At the RPBE ΔSCF on r2SCAN+rVV10 geometries level, a Nb atom (in Cl2Nb; bonded to 2 Cl, and to 4 Mo of the surface) of reacted NbCl5 (split into Cl2Nb (on Mo) and 3 × Cl (on Mo)) on bare Mo(110) (coverage 0.89 per nm²) (remark: not checked against measurements; other products may be lower; less sure for a transition metal in a compound) shows a core-level Nb 3d5/2 binding-energy shift (relative to Nb bonded to 5 Cl in gaseous NbCl5, after adding the adsorbate-free surface's work function) of -6.45 eV.